Calculated properties

We ran r²SCAN on Ca5Ir2N6 (space group I4/mmm) and found that its net magnetic moment is 0.01 μB per atom.

When SbB3S6 (space group Cc) is calculated with HSE, the calculated band gap is 3.16 eV.

We ran GGA-PBE on CrPdPt (space group P4/mmm) and found that its volume is 14.7 Å³ per atom.

When NaFePd2O6 (space group C2/m) (compare: mixture) is calculated with GGA-PBEsol, the volume in PBEsol is 12.62 Å³ per atom, the formation energy in PBEsol is -0.881 eV per atom and the largest moment on an atom in PBEsol is 1.14 μB.